Computed values

| compound | system | functional | remark | lowest Hirshfeld spin population on one N,N'-dimethylacetamidinato ligand | highest Hirshfeld spin population on one N,N'-dimethylacetamidinato ligand |
|---|---|---|---|---|---|
| gaseous MoO(Me-amd)2⁻ | doublet, anion of: bis(N,N'-dimethylacetamidinato)oxomolybdenum | ωB97X-D3(BJ) | the ion is at best metastable | 0.04 | 0.86 |